Simulation summary

## Rb₅KF₆ (C2/m)
DFT-r2SCAN results
energy of mixing from KF and RbF in the Fm-3m structure: 3.660 meV/atom